BLYP gives the β-PtO2(110) surface [Pnnm] (12.7 Å film) (remark: doubtful: it includes the strain energy of another functional's geometry) an E_surf of 0.96 J m-2. HSE06 gives the orthorhombic Pd4Ag(001) surface [Immm] (6.9 Å film) (remark: doubtful: it includes the strain energy of another functional's geometry) an E_surf of 1.57 J m-2. PBEsol predicts that the (001) surface of Y2InN [Cmcm] (12.0 Å film) has an E_surf of 1.06 J m-2. PBEsol predicts that the rhombohedral AuCrTe2(10-10) surface [R-3m] (10.3 Å film) has an E_surf of 0.52 J m-2. HSE06 gives the orthorhombic LaPdSn2(100) surface [Cmcm] (11.2 Å film) (remark: doubtful: it includes the strain energy of another functional's geometry) an E_surf of 1.01 J m-2. r²SCAN+rVV10 predicts that the monoclinic RbCrI3(100) surface [C2/m] (20.4 Å film) (remark: doubtful: it includes the strain energy of another functional's geometry) has an E_surf of 0.17 J m-2. r²SCAN+rVV10 gives the orthorhombic Nb2Ni2GeSi(010) surface [Pmc21] (7.1 Å film) an E_surf of 2.71 J m-2. LDA gives the monoclinic PdAu2Zn6(100) surface [C2/m] (8.3 Å film) (remark: doubtful: it includes the strain energy of another functional's geometry) an E_surf of 1.87 J m-2. PBEsol predicts that the orthorhombic Mg2ZrIr3(010) surface [Cmmm] (6.7 Å film) has an E_surf of 2.31 J m-2. PBEsol predicts that the (110) surface of TiPdCuIn [F-43m] (8.9 Å film) has an E_surf of 1.63 J m-2. BLYP predicts that the (110) surface of CdHgTe2 [I-42d] (6.9 Å film) (remark: doubtful: it includes the strain energy of another functional's geometry) has an E_surf of 0.13 J m-2. MACE-MPA-0 (machine-learned potential) predicts that the hexagonal Hf3Co2Zn3(10-10) surface [P-62m] (11.6 Å film) has an E_surf of 2.08 J m-2. PBEsol predicts that the monoclinic Au3Ag4In2(001) surface [C2/m] (8.2 Å film) has an E_surf of 1.17 J m-2. LDA gives the tetragonal CaPd4Sn2(101) surface [I4/mcm] (11.6 Å film) (remark: doubtful: it includes the strain energy of another functional's geometry) an E_surf of 1.44 J m-2. r2SCAN gives the tetragonal SrRu2Ge2(101) surface [I4/mmm] (7.9 Å film) an E_surf of 1.66 J m-2. PBEsol gives the tetragonal Ba2SrFeO6(100) surface [I4/m] (11.8 Å film) an E_surf of 0.89 J m-2.